| crystal | symmetry | case | method | remark | result | lab value |
|---|---|---|---|---|---|---|
| monoclinic Sr4Mg3NiF16 | No. 8 | - | PBE+U | - | formation energy per atom -3.84 eV atom⁻¹ | - |
| tetragonal Ti2AgIn | No. 99 | uniaxial [100] strain of +2%, laterally clamped | DFT (PBE) | - | theoretical band gap Eg 0.00 eV | - |
| monoclinic Ge2STe | No. 6 | +1.6% (001) biaxial strain | DFT (PBE) | - | strain energy per atom 2.850 meV per atom; average in-plane stress (tensile positive) 1.217 GPa | - |
| Ni | I4/mmm | - | WC | - | magnetic moment per atom 0.00 Bohr magnetons per atom | Ni (Fm-3m): saturation moment per atom 0.604 μB (extrapolated to 0 K) |
| SnW2O8 | Cmmm | - | DFT (PBE) | - | formation energy per atom -1.84 eV atom⁻¹ | - |
| trigonal AuInSn2 | No. 164 | - | DFT (PBE) | - | formation energy per atom -0.08 eV atom⁻¹ | - |
| Pd2TeSe3 | P21 | -0.75% biaxial strain in the (010) plane | MACE-MPA-0 (machine-learned potential) | - | strain energy per atom 0.608 meV per atom; average in-plane stress (tensile positive) -0.626 GPa | - |
| trigonal Cu2CdSnO4 | No. 149 | +3% (10-10) biaxial strain | DFT (PBEsol) | doubtful | strain energy per atom 17.74 meV per atom | - |